We ran r²SCAN on HSE06 geometries on Mn replacing In in ZB InP (charge -1, spin 5/2, about Td symmetry, nucleus: Mn with 4 P at 2.48 Å, part of the defect and with the most spin) and found that its net spin on the atom (in its Voronoi cell) is 4.572 electrons. We ran PBEsol on HSE06 geometries on Pb replacing Hf in monoclinic HfO2 (P2_1/c) (charge -1, spin 1/2, about C1 symmetry, nucleus: Pb with 7 O at 2.16 to 2.46 Å, part of the defect and with the most spin) (remark: this charge is never the stable one) and found that its net spin on the atom (in its Voronoi cell) is 0.294 electrons. We ran hybrid DFT (HSE06) on Ru on Si's site in 4H-SiC (P63mc) (4H polytype, charge +1, spin 1/2, on the hexagonal site of Si, about C1 symmetry, nucleus: Ru with 4 C at 1.95 to 1.97 Å, part of the defect and with the most spin) (remark: sensitive to the k-mesh) and found that its net spin on the atom (in its Voronoi cell) is 0.726 electrons, its net s spin on the atom (in its PAW sphere) is 0.005 electrons, its net p spin on the atom (in its PAW sphere) is -0.005 electrons, its net d spin on the atom (in its PAW sphere) is 0.697 electrons and its net f spin on the atom (in its PAW sphere) is -0.001 electrons. We ran r²SCAN on HSE06 geometries on the W-vacancy pair (W_{Hf}–V_{O}) in HfO4Zr (Pc) (polar orthorhombic phase, Hf and Zr in alternate (001) planes, charge 0, spin 1, on the O site with 2 Hf and 2 Zr at a mean 2.19 Å, about C1 symmetry, nucleus: Hf with 6 O at 2.01 to 2.22 Å, 3.52 Å from the atom with the most spin) and found that its net spin on the atom (in its Voronoi cell) is -0.016 electrons. We ran DD-PBE0 on HSE06 geometries on the Al-Be pair (Al_{C}–Be_{C}) in cubic diamond (C) (charge 0, spin 1/2, about Cs symmetry, nucleus: Al with 6 C at 1.87 to 2.22 Å and 1 Be at 1.94 Å, part of the defect, 1.97 Å from the atom with the most spin) and found that its net spin on the atom (in its Voronoi cell) is 0.049 electrons. When Ir replacing Ti in tetragonal O3SrTi (charge 0, spin 1/2, about C1 symmetry, nucleus: Ti with 6 O at 1.88 to 2.03 Å, 3.91 Å from the atom with the most spin, mean of 2 alike) is calculated with hybrid DFT (HSE06) (remark: some of the distortion may be the host's own), the net spin on the atom (in its Voronoi cell) is 0.001 electrons and the net d spin on the atom (in its PAW sphere) is 0.001 electrons. We ran r²SCAN on HSE06 geometries on the Pt-S pair (Pt_{Si}–S_{Si}) in diamond cubic Si (Fd-3m) (charge 0, spin 1, about C3v symmetry, nucleus: Si with 4 Si at 2.35 to 2.36 Å, 6.05 Å from the atom with the most spin, mean of 3 alike) (remark: the ground state is unsure; sensitive to the k-mesh) and found that its net spin on the atom (in its Voronoi cell) is 0.014 electrons. When the Cd-Mg pair (Cd_{Ga}–Mg_{Ga}) in wurtzite GaN (charge -1, spin 1/2, about Cs symmetry, nucleus: Cd with 4 N at 2.14 to 2.25 Å, part of the defect, 2.25 Å from the atom with the most spin) is calculated with DD-PBE0 on HSE06 geometries, the net spin on the atom (in its Voronoi cell) is 0.048 electrons.